DFT results

trigonal F$_6$InSbV [P3], +1% equibiaxial strain in (0001) | rVV10 (remark: without LO-TO splitting) | highest Γ-point phonon frequency 390 cm^-1
CoNi2 [I4/mmm], +1% biaxial strain in the (001) plane | PBEsol | frequency of the lowest Γ-point optical mode (negative values denote imaginary frequencies) 193.9 cm^-1